| Formula | Symmetry | System | Method | Computed energy band gap [eV] |
|---|---|---|---|---|
| ClNa3O | Pm-3m, cubic | (111) in-plane biaxial strain of +2% | GW (G0W0 from PBEsol) | 4.0 |